Computed values

We ran PET-OMat-S (machine-learned potential) on AuPdSn₂ (P3̄1m, trigonal) (at 4 GPa) and found that its volume is 21.2 Å³/atom.
When GaIn₃O₆ (R3, rhombohedral) (-1.6% biaxial strain in the (0001) plane) is calculated with GGA-PBEsol, the calculated minimum direct band gap is 1.553 eV.
When Hf2Zr3O10 (I4/mmm) (+3.6% biaxial strain in the (001) plane) is calculated with GGA-PBEsol, the volume is 11.4 Å³/atom.
When InGaSe2 (P3m1) (-0.75% biaxial strain in the (0001) plane) is calculated with optB88-vdW, the hole conductivity effective mass (directional harmonic mean) is 0.239 mₑ.
When CoPd (R3̄m, rhombohedral) (-1.5% uniaxial strain along [0001]) is calculated with MEAM (force field), the volume is 13.2 Å³/atom.
We ran rSCAN on LiAl3 (P63/mmc) (on the lattice of LiZn3) (remark: doubtful) and found that its density of states within about 0.2 eV of the Fermi energy is 0.322 states/eV per atom.
When Cs2LiVS4 (Fddd) (-1.2% uniaxial strain along [010]) is calculated with LDA, the hole conductivity effective mass (directional harmonic mean) is 1.798 mₑ, the strain energy is 0.218 meV/atom and the uniaxial stress (+ tensile, − compressive) is -0.212 GPa.
When GeRu₆Si₂ (P6̄2m, hexagonal) (on the lattice of Pt6GeSi2) is calculated with GGA-PBE, the density of states within about 0.2 eV of the Fermi energy is 1.240 states/eV per atom, the spin polarisation of the electronic states near the Fermi level is -28.22 % and the maximum atom-resolved spin moment is 0.566 μ_B.